DFT results

Task: estimate the MACE-MPA-0 (machine-learned potential) result for monoclinic hafnium(IV) oxide(001) (space group P2₁/c) (7.8 Å slab).
Answer: surface energy σ 1.11 J m⁻²

Q: What does PET-OMat-S (machine-learned potential) give for FePtSi₂(001) (space group P2₁) (9.4 Å slab)?
A: The surface energy σ is 1.35 J m⁻².

Q: What does DFT-PBE give for Co₂PBr(11-20) (space group P-6m2) (9.8 Å slab)?
A: The surface energy σ is 0.50 J m⁻².

Q: What does DFT-PBEsol give for GaAl₂P₃(010) (space group Imm2) (17.4 Å slab)?
A: The surface energy σ is 1.04 J m⁻².

Task: estimate the PW91 result for ordered FeSe₀.₅Te₀.₅(11-20) (space group P-6m2) (5.8 Å slab) (remark: doubtful: it includes the strain energy of another functional's geometry).
Answer: surface energy σ 0.72 J m⁻²

Q: What does DFT-PBEsol give for V₃RuCo₂Si₃(100) (space group Imm2) (5.8 Å slab)?
A: The surface energy σ is 2.14 J m⁻².

Task: estimate the DFT-r2SCAN result for FeNiB(010) (space group Ima2) (10.0 Å slab) (remark: doubtful: it includes the strain energy of another functional's geometry).
Answer: surface energy σ 2.87 J m⁻²

Task: estimate the DFT-PBEsol result for the (11-20) surface of WC-type NbN (space group P-6m2) (8.8 Å film).
Answer: surface energy σ 3.22 J m⁻²